Computed values

## ferroelectric lithium tantalate (R3c, #161), indium dopant on a tantalum site, dopant-favourable growth limit, (Δμ_In, Δμ_Ta) = (-2.98, -8.51) eV with respect to the elements
r2SCAN with HSE06 band edges results
remark: not checked against measurements
E_form at the VBM (q = +2): 1.58 eV

## Dy2O3 (Ia-3), interstitial Cu, in the growth that favours it most, with chemical potentials relative to the elements of 0 eV for Cu
r2SCAN with HSE06 band edges results
remark: a lower state may be missing; the guest's 4f shell is frozen; not checked against measurements
E_form at the VBM (q = +1): -0.68 eV

## PZT 50/50 (Pb2ZrTiO6) (R3m, #160), interstitial gold atom, at the chemical-potential limit giving the lowest formation energy, Δμ(Au) = 0 eV (elemental reference)
r2SCAN with HSE06 band edges results
remark: a lower state may be missing; not checked against measurements
E_form at the VBM (q = +4): -1.76 eV
E_form at the VBM (q = +3): -1.14 eV
E_form at the VBM (q = +2): 0.57 eV
E_form at the VBM (q = +1): 1.88 eV
E_form at the VBM (q = 0): 4.98 eV
E_form at the VBM (q = -1): 7.31 eV

## tetragonal PbTiO3 (P4mm), Ag on Pb's site, in the growth that favours it most, with chemical potentials relative to the elements of 0 eV for Ag and -1.59 eV for Pb
r2SCAN with HSE06 band edges results
remark: not checked against measurements
E_form at the VBM (q = +1): 1.38 eV
E_form at the VBM (q = -1): 2.00 eV
formation energy (EF = Eg/2): 0.48 eV